[MACE-MPA-0 (machine-learned potential)] Co-Ni-Pd compound CoNi2Pd in #123, -1% biaxial strain in the (001) plane: energy relative to the unstrained cell = 2.044 meV/atom, mean in-plane stress, positive in tension = -2.754 GPa
[DFT-r2SCAN] potassium uranium oxide K2UO4 in #139, +3% biaxial strain in the (100) plane, other dimensions held: energy relative to the unstrained cell = 14.27 meV/atom, mean in-plane stress, positive in tension = 3.844 GPa
[DFT (LDA)] CrS in P63/mmc, +1.2% biaxial strain in the (0001) plane: energy relative to the unstrained cell = 0.988 meV/atom, mean in-plane stress, positive in tension = 1.188 GPa
[PET-OMat-S (machine-learned potential)] FeCoPtNi in Pmmm, +1% uniaxial strain along [010]: energy relative to the unstrained cell = 0.560 meV/atom, uniaxial stress, positive in tension = 1.433 GPa
[DFT-PBEsol] NaAgBaFeV2O8 in #156, +2% biaxial strain in the (0001) plane, other dimensions held: energy relative to the unstrained cell = 7.335 meV/atom, mean in-plane stress, positive in tension = 4.789 GPa
[vdW-DF2] sodium barium cobalt hydride NaBaCoH6 in #216, +1.12% shear strain between [110] and [001]: energy relative to the unstrained cell = 0.064 meV/atom, shear stress = 0.122 GPa
[PET-OMAD-S (machine-learned potential)] In2Al4As3P3 in #156, +1.5% biaxial strain in the (0001) plane, other dimensions held: energy relative to the unstrained cell = 5.251 meV/atom, mean in-plane stress, positive in tension = 2.335 GPa
[SevenNet-0 (machine-learned potential)] V-Mn-Al compound VMnAl2 in #123, +3% biaxial strain in the (001) plane: energy relative to the unstrained cell = 4.792 meV/atom, mean in-plane stress, positive in tension = 1.067 GPa
[PET-OMat-S (machine-learned potential)] manganese oxide MnO2 in #58, +1.5% biaxial strain in the (001) plane, other dimensions held: energy relative to the unstrained cell = 5.081 meV/atom, mean in-plane stress, positive in tension = 5.296 GPa
[DFT-r2SCAN] Ta-Rh compound TaRh2 in #65, +1.5% biaxial strain in the (100) plane (remark: doubtful): energy relative to the unstrained cell = 7.283 meV/atom
[DFT-PBEsol] FeCo2Ga3 in P4/mmm, +3% biaxial strain in the (001) plane, other dimensions held (remark: doubtful): energy relative to the unstrained cell = 25.99 meV/atom
[DFT-HSE06] MoPd8 in I4/mmm, -0.75% biaxial strain in the (001) plane: energy relative to the unstrained cell = 1.129 meV/atom, mean in-plane stress, positive in tension = -1.717 GPa